Crystal  Symmetry  System  Functional  Remark  Formation energy [eV/atom]
MoSi3C4  Cm, #8  -  DFT (r2SCAN)  -  0.1
Cs2AgCuBr6  I4/mmm, #139  -  DFT-PBEsol  -  -1.1
Hf2ZrTiSe8  P2, #3  freestanding sheet, 1 layer  rev-vdW-DF2  -  -1.2
LaGd2Al3F18  Immm, #71  -  DFT (r2SCAN)  -  -4.1
RbGeF2Cl  P2_1/m, #11  -  PBEsol+D3(BJ)  doubtful: it includes the strain energy of another functional's geometry  -2.1
HfTaTi2Se8  C2/m  -  r²SCAN+D3(BJ)  -  -1.3
ZnCd3Hg2O6  Cm, #8  -  MACE-MPA-0 (machine-learned potential)  -  -1.0
Y6BiSe5  C2/m, #12  -  DFT (r2SCAN)  -  -1.9